DFT results

Crystal	System	Functional	Remark	Smallest H-Hf spacing around the H solute [Å]	Smallest H-O spacing around the H solute [Å]	net atomic charge of the H solute (Bader) [e]	Voronoi volume of the H solute [Å^3]
interstitial H at the (110) twin boundary in monoclinic HfO2	most stable site, charge -1, one solute atom per 1.15 nm²	r2SCAN	no finite-size charge correction	2.07	2.16	-0.57	9.0